Compound & Space group & Case & Theory & Remark & Result \\
\hline
HfNiSi3 & P2/m & -0.8% biaxial strain in the (100) plane & PBEsol+DMFT & - & largest lasting magnetic moment of any d shell in the paramagnetic regime 0.021 Bohr magnetons; max. d-shell μ_inst 0.944 Bohr magnetons; ratio of the quasiparticle effective mass to the band mass 1.018 \\
FePd2Pt5 & I4/mmm & at 1.5 GPa & PBEsol+DMFT & - & largest lasting magnetic moment of any d shell in the paramagnetic regime 2.925 Bohr magnetons; max. d-shell μ_inst 3.067 Bohr magnetons \\
WFe2AuN & P4/mmm & - & PBEsol+DMFT & not the ground state & largest lasting magnetic moment of any d shell in the paramagnetic regime 1.537 Bohr magnetons; max. d-shell μ_inst 2.243 Bohr magnetons; ratio of the quasiparticle effective mass to the band mass 3.307 \\
CrPSe4 & C2/m & - & PBEsol+DMFT & - & largest lasting magnetic moment of any d shell in the paramagnetic regime 2.960 Bohr magnetons; max. d-shell μ_inst 3.241 Bohr magnetons \\
Ba4CuAgSc2O8 & I4/mmm & - & PBEsol+DMFT & - & largest lasting magnetic moment of any d shell in the paramagnetic regime 0.000 Bohr magnetons; max. d-shell μ_inst 0.350 Bohr magnetons; ratio of the quasiparticle effective mass to the band mass 1.000 \\
ordered W0.5Mo0.5AsBr & P3m1 & -2% biaxial strain in the (0001) plane & PBEsol+DMFT & - & largest lasting magnetic moment of any d shell in the paramagnetic regime 0.000 Bohr magnetons; max. d-shell μ_inst 1.711 Bohr magnetons \\
Y2TiCoSi2 & P-4m2 & - & PBEsol+DMFT & - & largest lasting magnetic moment of any d shell in the paramagnetic regime 0.308 Bohr magnetons; max. d-shell μ_inst 1.628 Bohr magnetons; ratio of the quasiparticle effective mass to the band mass 1.155 \\
WMo2TaO8 & P2/m & +3.38% shear strain between [100] and [001] & PBEsol+DMFT & - & largest lasting magnetic moment of any d shell in the paramagnetic regime 0.516 Bohr magnetons; max. d-shell μ_inst 1.751 Bohr magnetons; ratio of the quasiparticle effective mass to the band mass 1.460 \\